When neutral antisite Au on the Se sublattice in AuGaSe2 [P4_2/m] (pure-element reservoirs, 32-atom supercell) is calculated with MACE-MPA-0 (machine-learned potential), the defect formation energy is 1.96 eV.
When a neutral Cu vacancy (next to 3 Bi, 2 Cu and 3 Sn) in Au2Cu4Sn5Bi [P3m1] (36-atom cell, from the pure elements) is calculated with HSE (remark: doubtful: it includes the strain energy of another functional's geometry), the defect formation energy is 0.28 eV.
When a neutral O interstitial in HfMo2N3 [P6_322] (pure-element reservoirs, 36-atom supercell) is calculated with OFR2 (remark: doubtful: it includes the strain energy of another functional's geometry), the defect formation energy is 2.12 eV.
When a neutral vacancy on the Sb sublattice in Ti4SiC2Sb [P-6m2] (pure-element reservoirs, 32-atom supercell) is calculated with GGA-PBEsol (remark: doubtful), the defect formation energy is 0.83 eV.